DFT results

* 4H-silicon carbide, Be_Si–Mg_Si, 4H polytype, charge 0, spin 1, on the hexagonal site of Si and the hexagonal site of Si, about C1 symmetry, nucleus: Si with 4 C at 1.84 to 1.90 Å, 1.87 Å from the atom with the most spin: PBEsol on HSE06 geometries (remark: may be spin-contaminated; the isotropic part lacks core polarization) isotropic part of the ²⁹Si hyperfine tensor 8.59 MHz, axial spin-dipolar term b of the ²⁹Si A-tensor (A∥ = a_iso + 2b) -1.04 MHz
* silicon, N_Si–S_Si, charge 0, spin 1/2, about C3v symmetry, nucleus: Si with 4 Si at 2.35 to 2.38 Å, 3.8 Å from the atom with the most spin, mean of 6 alike: r2SCAN on HSE06 geometries (remark: the cell is far too small for this state; sensitive to the k-mesh; the isotropic part lacks core polarization) isotropic part of the ²⁹Si hyperfine tensor -14.6 MHz, axial spin-dipolar term b of the ²⁹Si A-tensor (A∥ = a_iso + 2b) -0.72 MHz